PbGe2S3 (Ama2) was studied in vdW-DF3-opt2, where its enthalpy of formation equals -0.40 eV/atom.
HgCuSCl (P2/m) was studied in r2SCAN+D4, where its enthalpy of formation equals -0.50 eV/atom.